First-principles data

Compound  Symmetry  Case  Theory  Remark  Result
amorphous oxide of In and Zn in the atomic ratio 5:1  -  O atom (bonded to 1 In and 3 Zn; 2.51 Å from the defect) at an O vacancy holding two H (charge 0; as two H on metals; the missing O was bonded to 2 In and 1 Zn; nearest metals Zn at 2.0 Å, In at 2.2 Å, In at 2.5 Å, Zn at 2.7 Å and In at 3.5 Å)  HSE06 on r²SCAN geometries  such values missed their lab check; a learned potential made the glass; includes a lasting rearrangement of the glass  ¹⁷O NMR quadrupolar coupling parameter C_Q 1.18 MHz
elementary step Mo((CH₃)₃CN)2(N(CH₃)₂)2(ads) → Mo(CH₃C(CH₂)(CH₃)N)((CH₃)₃CN)(N(CH₃)₂)2(ads) + H(ads) on CH₃-precovered Mo(110) (5.7 CH₃ nm⁻²)  -  1.75 nm² surface supercell  RPBE//rev-vdW-DF2  getting through the layer probably has a higher barrier; the reactant is unbound in this method, so this means little  E_a from the adsorbed reactant 4.88 eV
intact Al–O bond close to the SiO₂/polar-face Al₀.₂₅Ga₀.₇₅N interface  -  0.1 Å into the amorphous SiO2 from interface 1, the metal face, (0001), of Al0.25Ga0.75N against SiO2, total charge 0, reaction: Al-O + H2 → Al-H + H-O  HSE06 + transition-state theory with a kT/h prefactor  one path at one site in one model; the reactants have a lower arrangement; not checked against measurements  log10 of the ZPE-corrected forward rate constant in s⁻¹ at 125 °C 6.5; log10 of the ZPE-corrected forward rate constant in s⁻¹ at 400 °C 9.3
amorphous InGaZnO₄ generated with a cooling rate of 3 K/ps  -  O atom (bonded to 2 In, 1 Ga and 1 Zn; to 2 In and 1 Ga without the defect; 2.90 Å from the defect) at an O vacancy (charge 0; the missing O was bonded to 2 In and 2 Zn; nearest metals In at 1.9 Å, In at 1.9 Å, Zn at 2.2 Å, Zn at 2.3 Å and Ga at 3.4 Å)  HSE06 on r²SCAN geometries  such values missed their lab check; a learned potential made the glass; the sign means little, as η is near 1  ¹⁷O NMR quadrupolar coupling parameter C_Q -2.78 MHz
4H-silicon carbide  -  S_C, 4H polytype, charge +1, spin 1/2, on the hexagonal site of C, about Cs symmetry, nucleus: Si with 4 C at 1.88 to 1.90 Å, 2.72 Å from the atom with the most spin  hybrid DFT (HSE06)  the isotropic part lacks core polarization  isotropic HFCC of ²⁹Si 4.41 MHz; anisotropic ²⁹Si hyperfine constant b (A∥ = a + 2b) -2.13 MHz
wurtzite AlN alloyed with B and Gd at 4.17% and 4.17% of the cation sites, respectively  -  fully relaxed, one Al₄₄B₂Gd₂N₄₈ SQS, uniform switching through the layered hexagonal (P6_3/mmc) structure  r²SCAN+rVV10  4f levels left out  saddle-point volume per cation site 19.90 Å^3; c/a at the transition state 1.300; calculated energy band gap (at the transition state) 3.3 eV
B adatom on single-layer 1T-SnS₂  -  -  transition-state theory on PBEsol with r²SCAN+rVV10's prefactor  the same calculation in r2SCAN+rVV10 missed its lab check on barriers  single-path hopping rate in the most favourable direction at 25 °C 2.2e-20 s⁻¹; single-path hopping rate in the most favourable direction at 100 °C 9.2e-14 s⁻¹; single-path hopping rate in the most favourable direction at 250 °C 3.3e-06 s⁻¹; single-path hopping rate in the most favourable direction at 400 °C 0.051 s⁻¹
amorphous In-Zn oxide (In:Zn = 1:3)  -  O atom (bonded to 2 In and 2 Zn; 3.50 Å from the defect) at an O vacancy holding two H (charge 0; as two H on metals; the missing O was bonded to 4 Zn; nearest metals Zn at 1.7 Å, Zn at 2.0 Å, Zn at 2.5 Å, Zn at 3.1 Å and Zn at 3.4 Å)  HSE06 on r²SCAN geometries  such values missed their lab check; a learned potential made the glass; includes a lasting rearrangement of the glass; the sign means little, as η is near 1  ¹⁷O NMR quadrupolar coupling parameter C_Q 1.16 MHz
HfZrO₄ (HZO)  P1̄, triclinic  Y_Hf, ordered alloy  DD-RSH-CAM  this method missed its lab check  E_CBM - E(+/-) 4.98 eV
bilayer WSSe with the S–S interface (Se–W–S/S–W–Se) and AbA BcB stacking  -  vertical pressure P_z = 2 GPa, site labels in bottom-up order, uppercase anions  rev-vdW-DF2  not checked against measurements; sensitive to the choice of valence shells  perpendicular distance between facing atomic planes of neighbouring layers 2.814 Å
interstitial H in amorphous Al-Sn-Zn oxide (Al:Sn:Zn = 1:2:4)  -  -  HISS  a learned potential made the glass; not checked against measurements  site-to-site standard deviation of the charge transition level ε(+1/-1) with the -1 state restricted to the hydride 0.26 eV
Ti-substituted Pca2₁ Hf₀.₅Zr₀.₅O₂, 12.5% of cation sites  -  (001)-oriented film, ε = -2% (biaxial), one Hf₁₄Zr₁₄Ti₄O₆₄ special quasirandom structure, monodomain, x1 along the long cell axis, x3 along P referenced to fluorite  r²SCAN+rVV10  -  piezoelectric tensor component e33 at fixed internal coordinates 0.69 C m⁻²; e33, ionic part -1.59 C m⁻²; clamped-ion component C33 of the elastic tensor 451 GPa
hexagonal gallium nitride  -  V_Ga-In_Ga complex, total magnetic moment 2 μB for q = -1 and 1 μB for q = -2, metastable configuration at q = -2  r²SCAN + one-dimensional multiphonon theory with HSE06 coupling  the carrier moves to other atoms on the way, and a lower barrier may exist; other routes probably dominate; such values missed their lab check badly, and real capture can be far faster  electron capture cross-section σ_n at 300 K via direct multiphonon emission, defect charge q = -1 before capture 3.9e-22 cm²
Mo(PF₃)₆* → Mo(PF₃)₅* + PF₃* on tetragonal MoSi₂(112) (Si-terminated) with 1.2 N(CH₃)₂/nm² preadsorbed  -  1.65 nm² surface supercell  rev-vdW-DF2  this method missed its lab check on clean surfaces' barriers  E_a from the adsorbed reactant 1.31 eV; saddle-point energy with respect to the gaseous reactant 0.71 eV; ΔΔE_TS (covered − clean, each vs. gas phase) -0.12 eV
Ru(0001) surface step N₂O(a) → NO(a) + N(a) (1.9 MeCp/nm² preadsorbed)  -  1.59 nm² surface supercell  RPBE//rev-vdW-DF2  -  E_a from the adsorbed reactant 0.10 eV; reverse barrier height, E_b,rev, from products at infinite separation on the surface 2.33 eV; saddle-point energy with respect to the gaseous reactant -0.12 eV
amorphous oxide of In and Zn in the atomic ratio 1:5  -  hydroxyl's O at interstitial H (charge +1)  r²SCAN with half a core hole  such values missed their lab check; a learned potential made the glass; some sites include a lasting rearrangement of the glass  O K-edge XANES onset energy shift with respect to the same atom in the defect-free host, 27-site average 1.87 eV; edge-onset shift ΔE in the O K-edge absorption spectrum versus the same atom in the defect-free host, lowest of 27 sites 1.29 eV; shift in the O K-edge onset energy relative to the same atom in the defect-free structure, highest value among 27 sites 2.60 eV; 1σ dispersion of the change in onset position of the oxygen K absorption edge over 27 sites 0.35 eV; mean shift of the O K-edge absorption onset for the 6 sites coordinated by 1 In and 2 Zn, relative to the same atom in the defect-free structure 1.92 eV; mean O K-edge threshold shift with respect to the defect-free structure at the same site, 19 sites bonded to 3 Zn 1.88 eV
hydroxylated α-cristobalite SiO₂(101) with 4.9 single silanols per nm²  -  reaction O-Sb(OEt)2* + Se(SiMe3)2 → O-Sb(OEt)(Se(SiMe3))* + SiMe3(OEt) (ligand swap with a co-reactant; following O-H* + Sb(OEt)3 → O-Sb(OEt)2* + EtOH; the grafted Sb is bonded to one O of the surface), surface cell area 1.63 nm²  r²SCAN+rVV10  -  Bader charge on the reacting Sb atom in the transition state 1.85 e; Bader charge on the reacting O atom in the transition state -1.30 e; Bader charge on the reacting Se atom in the transition state -1.10 e; Bader charge on the reacting Si atom in the transition state 2.84 e
bare rutile SnO2(110)  -  band of the Sn-Cl stretch of Cl bonded to Sn (one mode per cell) at the reacting site after the step HfCl4 → HfCl3* + Cl*, 1.3 nm² cell  r²SCAN+rVV10  such values missed their lab check in r2SCAN+rVV10; the product may have lower forms; less sure, as it couples to atoms that were held  harmonic wavenumber 353 cm^-1
Ti2CN  I41/amd  Pd migration by the vacancy mechanism, an ordered alloy, on Ti's site, paired with a vacancy of Ti  DFT (r2SCAN)  not checked against measurements; activation energies built on it missed their lab check  migration barrier in all three dimensions 3.73 eV; peak energy of the highest impurity–vacancy exchange step, measured from the most strongly bound impurity–vacancy pair 1.63 eV
monoclinic HfO₂(1̄11), initially bare, with O replaced by 2 F at 0.8 per nm²  -  recoil ejection of HfF from the surface, outward-normal kick to the whole HfF group incl. shared ligands, 5 Hf-O, 1 Hf-F and 1 F-Hf bonds to the surface, Hf 1.23 Å below the highest atom, 1.31 nm² cell, 0 K, one trajectory, 19.28 eV recoil, departing fragment = kicked atoms plus ligands that stayed on them, minus any that broke away  r²SCAN molecular dynamics  may be off, as the trajectory didn't conserve energy well  magnetization inside the outgoing fragment's atomic spheres at 13.57 fs 0.00 μB; magnetization inside the outgoing fragment's atomic spheres at 24.88 fs 0.00 μB; magnetization inside the outgoing fragment's atomic spheres at 39.9 fs 0.00 μB; magnetization inside the outgoing fragment's atomic spheres at 56.87 fs 0.00 μB; magnetization inside the outgoing fragment's atomic spheres at 79.72 fs 0.00 μB; magnetization inside the outgoing fragment's atomic spheres at 109.13 fs 0.00 μB
c-silicon  -  B_Si-Au_Si complex, lowest-energy configuration for each charge state  DD-r²SCAN  the spin is unsure  E(+/0) - E_VBM 0.25 eV; pressure coefficient of the (+1/0) charge transition level with respect to the valence band edge -6 meV/GPa; d[E_C − ε(+1/0)]/dP -11 meV/GPa
a-Al₂O₃ (7.2 OH/nm²)  -  In atom (in C2H6In; bonded to 2 C, and to 2 O of the surface) of the adsorbed product of the step O-H* + InMe3 → O-InMe2* + CH4, adsorbate coverage of 0.90 per nm²  r²SCAN on r²SCAN+rVV10 geometries  one small patch, and a learned potential made the glass; the surface is metastable, as it has a lower form; the product may have lower forms  In Bader charge (ground state) 1.40 e; final-state Bader charge of In, including the core-hole charge 1.80 e; gain in QTAIM electron population of the adsorbate due to the core hole (exaggerates the charge transfer) 0.22
wurtzite aluminum nitride  -  V_Al-Si_Al complex, charge -1, spin 1/2, about C1 symmetry, nucleus: Si with 4 N at 1.68 to 1.81 Å, part of the defect, 5.02 Å from the atom with the most spin  DD-PBE0 on HSE06 geometries  -  Voronoi atomic spin population ρ 0.000 electrons
clean InAs (110)  -  neutral Ga atom on In's site, surface cell area 1.57 nm²  r²SCAN+rVV10  -  Bader partial charge on gallium in the outermost atomic layer 0.66 e; net atomic charge of Ga from Bader analysis, second layer 0.73 e; Bader charge of the Ga atom in the third atomic layer 0.76 e; net atomic charge of Ga from Bader analysis, fourth atomic layer 0.77 e; Bader charge of Ga in the sixth atomic layer 0.78 e